{"compound": "TaNbN2", "space_group": "Pmm2", "method": "GGA-PBE", "wavenumber of the lowest-lying optical phonon at the Brillouin zone centre (negative if imaginary) [cm-1]": 202.3}
{"compound": "SrPbPI", "space_group": "Pmm2", "method": "PBE+D3", "wavenumber of the lowest-lying optical phonon at the Brillouin zone centre (negative if imaginary) [cm-1]": -26.57}
{"compound": "HgZn3Se2Te2", "space_group": "Pmm2", "system": "+0.5% uniaxial strain along [100]", "method": "GGA-PBEsol", "wavenumber of the lowest-lying optical phonon at the Brillouin zone centre (negative if imaginary) [cm-1]": 23.07}
{"compound": "diruthenium phosphide (Ru₂P)", "space_group": "Fm-3m", "method": "r²SCAN", "wavenumber of the lowest-lying optical phonon at the Brillouin zone centre (negative if imaginary) [cm-1]": 202.9}